DFT results

| Formula | Space group | System | Functional | Remark | Result |
|---|---|---|---|---|---|
| NbGe2 | I4/mmm | - | GGA-PBE | - | lowest ω$_{opt}$(Γ) (< 0 if imaginary) 154.1 1/cm |
| FePtB$_{2}$ | Pmc2$_{1}$, no. 26 | - | GGA-PBEsol | - | lowest ω$_{opt}$(Γ) (< 0 if imaginary) 90.17 1/cm |
| ScIn$_{3}$O$_{6}$ | R3, no. 146 | - | GGA-PBE | - | lowest ω$_{opt}$(Γ) (< 0 if imaginary) 124.2 1/cm |
| K$_{3}$VBi$_{2}$O$_{9}$ | P4/mmm, no. 123 | - | PET-OMat-S (machine-learned potential) | - | lowest ω$_{opt}$(Γ) (< 0 if imaginary) -500.8 1/cm |
| BaCa$_{2}$Sb$_{2}$ | P$\bar{3}$m1, no. 164 | - | DFT-LDA | - | lowest ω$_{opt}$(Γ) (< 0 if imaginary) 72.95 1/cm; average ε$_{∞}$ 8.407 |
| WMoS2Te2 | - | sheet | GGA-PBEsol | - | lowest ω$_{opt}$(Γ) (< 0 if imaginary) 98.63 1/cm |
| TiReSi | P$\bar{6}$2m, no. 189 | - | GGA-PBE | - | lowest ω$_{opt}$(Γ) (< 0 if imaginary) 141.3 1/cm |
| CoRu$_{3}$Ni$_{2}$Si$_{3}$ | I$\bar{4}$m2, no. 119 | - | SevenNet-l3i5 (machine-learned potential) | - | lowest ω$_{opt}$(Γ) (< 0 if imaginary) 34.22 1/cm |
| Sr3Si2P4 | C2/c | - | SevenNet-l3i5 (machine-learned potential) | - | lowest ω$_{opt}$(Γ) (< 0 if imaginary) 59.06 1/cm |
| InNa$_{7}$O$_{4}$ | P2/m, no. 10 | - | MACE-MPA-0 (machine-learned potential) | doubtful: it relaxed to a cell whose proportions differ from the given one's by over 8% | lowest ω$_{opt}$(Γ) (< 0 if imaginary) -115.3 1/cm |
| Ga2SeS | - | sheet, -2% biaxial strain in its plane | GGA-PBEsol | - | lowest ω$_{opt}$(Γ) (< 0 if imaginary) 60.22 1/cm |
| Cd$_{4}$SeTe$_{3}$ | P3m1, no. 156 | -1% equibiaxial strain in (0001) | GGA-PBE | - | lowest ω$_{opt}$(Γ) (< 0 if imaginary) 22.42 1/cm |
| PbNbO$_{3}$ | I4/m, no. 87 | - | SevenNet-l3i5 (machine-learned potential) | doubtful: it relaxed to a cell whose proportions differ from the given one's by over 8% | lowest ω$_{opt}$(Γ) (< 0 if imaginary) 18.81 1/cm |
| GaTe | - | sheet | PBE+D4 | - | lowest ω$_{opt}$(Γ) (< 0 if imaginary) 41.51 1/cm |
| Pb$_{3}$ZrTi$_{2}$O$_{9}$ | P4/mmm, no. 123 | - | GGA-PBEsol | - | lowest ω$_{opt}$(Γ) (< 0 if imaginary) -204.4 1/cm |
| W$_{6}$CdSnSe$_{6}$ | P$\bar{6}$, no. 174 | - | PET-OMat-S (machine-learned potential) | - | lowest ω$_{opt}$(Γ) (< 0 if imaginary) 26.77 1/cm |